According to HISS, vacant O site near the boundary between non-crystalline Al2O3 and non-crystalline SiO2 (a-SiO2 side, 1.4 Å from interface 2, local coordination 1 Al + 1 Si, Fermi level at the valence band maximum of a-Al2O3, O2 molecule reference) (remark: one site in one model; not converged with the cell's size; not checked against measurements) has a formation energy (charge +1) of 2.77 eV and a formation energy (charge 0) of 5.78 eV.

According to r2SCAN+rVV10, Al single atom on pristine 1H-phase MoTe2 monolayer, free-standing (adatom at its adsorption site, supercell with 63 sheet atoms) has a highest filled level relative to the vacuum (on the atom's side) of -4.20 eV and a lowest empty level relative to the vacuum (on the atom's side) of -3.81 eV.

According to rev-vdW-DF2//r2SCAN+rVV10, F2 adsorbate on hydroxylated monoclinic HfO2(-111) with surface densities of 2.3 nm⁻² terminal OH, 2.3 nm⁻² bridging OH and 2.3 nm⁻² H2O (adsorbed without dissociation, 0.76/nm²) (remark: not checked against measurements; at best metastable, as a reacted form is lower in r2SCAN+rVV10) has an adsorption energy (negative if bound) of -0.37 eV.

According to rev-vdW-DF2//r2SCAN+rVV10, the etch step Cl2(g) → Cl (on a further Si) + Cl (on the site's own Si and its neighbour Si), with the surface's Si-Si (the named bond) parted (the first reaction of Cl2 near the Si-Si dimer bond of (*Si)2(*SiH)SiCl) on Si(100)-(2×1), with one H on each dimer atom (1.18 nm² cell) (remark: r2SCAN+rVV10 missed its lab check on barriers; another bond may react more easily) has an activation barrier (from the adsorbed state) of 0.31 eV, a transition-state energy (relative to the separated reactants) of 0.03 eV, a reverse barrier of 1.58 eV and an overall barrier (largest rise from any state to a later one) of 0.31 eV.

According to B2GP-PLYP-D3(BJ)//ωB97X-D3(BJ), the reaction NbF5(OH2)(g) + e⁻ → NbF4(OH2)⁺(g) + F⁻(g) + e⁻ (remark: not checked against measurements) has a thermochemical threshold energy at 0 K of 9.31 eV.

According to DD-RSH-CAM, a Pt-for-Ga substitution (Pt(Ga)) in monoclinic Ga2O3 (4i site, CN = 6 (O), mean d = 2.00 Å) (remark: spin-orbit coupling matters here, and is left out; less sure for a partly filled d or f shell; a lower state may be missing; the host's gap may be too wide) has a transition level above valence band (+1/0) of 4.37 eV, a transition level below conduction band (+1/0) of 1.37 eV, a transition level above valence band (0/-1) of 5.06 eV and a transition level below conduction band (0/-1) of 0.69 eV.

At the r2SCAN molecular dynamics level, one impact of a neutral 25 eV Ar atom on clean Mo(110) surface (incident along the normal, aimed at a point 0.1 Å from the middle of the widest gap between the top atoms, on a line that passes 1.56 Å from Mo at the top and 1.72 Å from Mo at the top, slab at 0 K) (remark: not checked against measurements; one trajectory, not a mean) shows a kinetic energy of the reflected Ar of 2.44 eV, a share of its energy that the reflected Ar keeps of 9.8 %, an exit angle of the reflected Ar (from the normal) of 3 degrees and a scattering angle of the reflected Ar (from its incident direction) of 177 degrees.

At the ωB97M(2)//PBE0-D3(BJ) level, the gas-phase reaction Al(CH3CH(CH2)CH3)2(Me-amd) → Al(CH3NC(CH2)NCH3)(CH3CH(CH2)CH3) + CH3CH(CH3)CH3 (Me-amd: N,N'-dimethylacetamidinate) (remark: not checked against measurements) shows a reaction enthalpy at 298 K of 130.1 kJ/mol.